monoclinic Ga3Al2N3Sb2 (Cm, No. 8) was studied in HSE06, where its theoretical bandgap energy equals 0.00 eV.

Within LDA, Te substituting for Se (site 3 of 4) in GeSb4Se7 (P-3m1) (1 in 28) (remark: doubtful: it includes the strain energy of another functional's geometry) is found to have a ΔE_sub of 0.32 eV.

A sheet of Hf2TaSe6 was studied in r²SCAN, where its work function Φ equals 4.93 eV.

A substitutional Ti impurity at the Ga site (Ti_Ga) in hexagonal YGaO3 (P63cm, No. 185) (sublattice concentration 1/6) was studied in r2SCAN+rVV10, where its theoretical largest eigenvalue gap in the neighborhood of the Fermi level equals 3.538 eV and its theoretical HOMO-LUMO gap equals 0.000 eV.

A neutral V-on-Au antisite in V2MoAu (P4/mmm) (32-atom cell, from the pure elements) was studied in rev-vdW-DF2 (remark: doubtful: it includes the strain energy of another functional's geometry), where its formation energy E_f equals 0.06 eV.

Within GAM, hexagonal V4AuCuC2 (P-6m2, No. 187) is found to have a N(E) within ~0.2 eV of E_F of 0.733 states/eV per atom.

Within HSE06, a neutral native Sb interstitial (Sb_i) in cubic Sn3Sb4 (P-43m, No. 215) (28-atom simulation cell, Sb-rich chemical potentials) (remark: doubtful: it includes the strain energy of another functional's geometry) is found to have a formation energy E_f of 2.20 eV.

Within HISS+SOC, monoclinic Pb3Sn2S2Te3 (Cm, No. 8) is found to have a theoretical bandgap energy of 0.00 eV.